Within HSE12, GaHf4S8 [F-43m] is found to have a volume of 21.7 Å³ per atom. Within PBEsol+SOC, HfCrPd6 [P4/mmm] is found to have a density of states within about 0.2 eV of the Fermi level of 0.871 states/eV per atom, a largest spin moment on one atom of 2.957 μB and a largest orbital moment on one atom, in size of 0.029 μB. Within HSE06, Ag2RbCsBr6 [P4/mmm] (P4/mmm chemical order, 67% hetero-pairs) is found to have a density of states within about 0.4 eV of the Fermi level of 0.190 states/eV per atom. Within optB86b-vdW, GaNiMg2O6 [R3] (fixed Mg2PtGaO6 cell) is found to have a calculated band gap of 0.00 eV. Within MS-B86bl, BiPd8Mg6As [P2/m] (remark: doubtful: it includes the strain energy of another functional's geometry) is found to have a formation energy of -0.63 eV per atom. Within PBEsol, Bi3La6PSe2 [C2/m] is found to have a formation energy of -1.46 eV per atom. Within revTPSS, VO2(R) (-2.25% [110] uniaxial strain, lateral dimensions fixed) is found to have a calculated band gap of 0.00 eV. Experiment gives unstrained VO2 (monoclinic) a band gap of 0.6 eV (semiconducting phase, approximate value). Within LDA, AuBa [Pnma] is found to have a density of states within about 0.2 eV of the Fermi level of 0.621 states/eV per atom.